formula & symmetry & functional & result \\
\hline
CsNaK2I4 & P2/m & SevenNet-l3i5 (machine-learned potential) & shear modulus (VRH average) 3.36 GPa; modulus of elasticity (Hill average) 9.09 GPa; isotropic Poisson ratio (VRH) 0.352; longitudinal sound velocity v_l (polycrystalline) 2.124 km/s; polycrystalline shear wave velocity 1.015 km/s; Debye temperature (elastic) 94.05 K \\
La2YScO6 (lanthanum yttrium scandium oxide) & P-6m2 & MACE-MPA-0+D3(BJ) (machine-learned potential) & shear modulus (VRH average) 33.73 GPa; modulus of elasticity (Hill average) 91.58 GPa; C11 150.7 GPa; C12 104.5 GPa; C13 46.37 GPa; C33 277.4 GPa \\
Ba2Ca2Zn2Bi3As & Cm & MACE-MPA-0+D3(BJ) (machine-learned potential) & shear modulus (VRH average) 17.22 GPa; modulus of elasticity (Hill average) 44.80 GPa; frequency of the highest optical mode at Γ in the computed cell 213.3 1/cm; mixing enthalpy with respect to Cmc21 BaCaZnBi2 and Cmc21 BaCaZnAs2 36 meV atom⁻¹; isotropic Poisson ratio (VRH) 0.301; longitudinal sound velocity v_l (polycrystalline) 3.065 km/s \\
LaGaOSeS & P21/m & MACE-MPA-0 (machine-learned potential) & shear modulus (VRH average) 26.39 GPa; modulus of elasticity (Hill average) 70.40 GPa; frequency of the highest optical mode at Γ in the computed cell 638.2 1/cm; mixing enthalpy with respect to Pbcm LaGaOS2 and Pbcm LaGaOSe2 9.762 meV atom⁻¹; isotropic Poisson ratio (VRH) 0.334; longitudinal sound velocity v_l (polycrystalline) 4.324 km/s \\